Computed values

NaTlCr2O8 (I-4) by r²SCAN -> maximum eigenvalue of the hole effective-mass tensor 4.21 m₀, density of states effective mass of holes m<sub>dh</sub> 7.56 m₀, splitting between the top two valence bands at the VBM 0.37 eV, minimum energy spacing between the highest and second-highest valence bands near the band edge 0.05 eV
cubic BaSnO<sub>3</sub> by r²SCAN -> maximum eigenvalue of the hole effective-mass tensor 1.94 m₀, splitting between the top two valence bands at the VBM 0.00 eV, minimum CB to CB+1 separation ΔE<sub>min</sub> around the CBM 3.92 eV, minimum energy spacing between the highest and second-highest valence bands near the band edge 0.00 eV, abs(E<sub>c</sub>↑ − E<sub>c</sub>↓) 0.00 eV, depth of the highest opposite-spin valence state below the valence band maximum 0.00 eV